| crystal | space group | system | theory | remark | specific surface energy [J m⁻²] | experimental value |
|---|---|---|---|---|---|---|
| Sc2AlN3 | Immm | (010) surface, 4.5 Å film | LDA | doubtful: it includes the strain energy of another functional's geometry | 1.34 | - |
| β-mercury sulfide (110) | - | 6.2 Å thick film | PW91 | doubtful: it includes the strain energy of another functional's geometry | 0.22 | - |
| rock-salt InN | Fm-3m | (110) surface, 11.5 Å film | PBE | doubtful: it includes the strain energy of another functional's geometry | 1.42 | - |
| AlB2P3 | P3m1 | (11-20) surface, 3.4 Å film | PBE+D3 | doubtful: it includes the strain energy of another functional's geometry | 0.84 | - |
| PtInAl (110) | #216 | 8.8 Å thick film | PBE | - | 0.89 | - |
| RuNiGe2 (110) | #123 | 6.5 Å thick film | PET-OMat-S (machine-learned potential) | - | 0.70 | - |
| calcium magnesium silicide (CaMgSi) | #187 | (11-20) facet, 11.4 Å thick film | PBEsol | - | 0.97 | - |
| InGaAsSb (11-20) | #160 | 8.5 Å thick film | MACE-MPA-0 (machine-learned potential) | - | 0.32 | - |
| MgMnS2 (010) | #8 | 3.6 Å thick film | PBE | not the ground state | 0.34 | - |
| HfTi2N3 | I4/mmm | (110) surface, 6.5 Å film | PET-MAD-S 1.6 (machine-learned potential) | - | 1.41 | - |
| ScBN2 (001) | #12 | 14.6 Å thick film | PBEsol | doubtful: it includes the strain energy of another functional's geometry | 0.68 | - |
| rock-salt KCl | Fm-3m | (001) surface, 12.5 Å film | PBE+D3 | doubtful: it includes the strain energy of another functional's geometry | 0.23 | surface energy 0.11 J/m² ((001) face, extrapolated to 0 K, cleavage or contact angle) |
| B2 ruthenium aluminide (110) | #221 | 6.4 Å thick film | PBE | - | 2.23 | - |
| Pt3Au2Cu (100) | #12 | 17.3 Å thick film | PET-MAD-S 1.6 (machine-learned potential) | - | 1.64 | - |
| Ge2STe (010) | #8 | 6.0 Å thick film | PBE | - | 0.29 | - |
| thallium monoselenide (TlSe) | #140 | (101) facet, 5.2 Å thick film | PET-OMAD-S (machine-learned potential) | - | 0.25 | - |
| Sb2SeTe2 (010) | #8 | 6.3 Å thick film | PET-MAD-S 1.6+D3(BJ) (machine-learned potential) | - | 0.53 | - |
| InAlAsSb | R3m | (11-20) surface, 6.5 Å film | PBE | doubtful: it includes the strain energy of another functional's geometry | 0.51 | - |
| VPt3 (111) | #221 | 4.5 Å thick film | LDA | doubtful: it includes the strain energy of another functional's geometry | 2.10 | - |
| CsCl-type ScCu (110) | - | 9.2 Å thick film | SevenNet-l3i5 (machine-learned potential) | - | 0.89 | - |
| GeSi2C2Sn (100) | #119 | 3.5 Å thick film | WC | doubtful: it includes the strain energy of another functional's geometry | 0.92 | - |
| CoAgSi4 (11-20) | #166 | 3.8 Å thick film | PBEsol | - | 1.30 | - |
| MnCoB4 (110) | #25 | 7.1 Å thick film | PBEsol | - | 2.66 | - |
| ScTlSe2 (11-20) | #166 | 3.9 Å thick film | PBE | doubtful: it includes the strain energy of another functional's geometry | 0.32 | - |
| iron arsenic sulfide (FeAsS) | #14 | (001) facet, 5.3 Å thick film | PW91 | doubtful: it includes the strain energy of another functional's geometry | 1.07 | - |
| CsCl-type BeCo (110) | - | 11.0 Å thick film | LDA | doubtful: it includes the strain energy of another functional's geometry | 3.23 | - |
| MgCdTe2 (110) | #122 | 11.4 Å thick film | PBE+D3(BJ) | doubtful: it includes the strain energy of another functional's geometry | 0.43 | - |
| B8 aluminum arsenide (11-20) | - | 9.4 Å thick film | SCAN | doubtful: it includes the strain energy of another functional's geometry | 0.83 | - |
| hexagonal gallium phosphide (11-20) | - | 5.8 Å thick film | MACE-MPA-0+D3(BJ) (machine-learned potential) | - | 0.91 | GaP (F-43m): surface energy 2 J/m² (single crystal, (111) face, indentation bend fracture) |
| gallium phosphate (GaPO4) | #82 | (100) facet, 10.0 Å thick film | PBE | - | 0.86 | - |
| B1 potassium fluoride (001) | - | 5.3 Å thick film | PET-MAD-S 1.6+D3(BJ) (machine-learned potential) | - | 0.34 | - |
| zincblende aluminum phosphide (110) | #216 | 3.9 Å thick film | r2SCAN | doubtful: it includes the strain energy of another functional's geometry | 0.83 | - |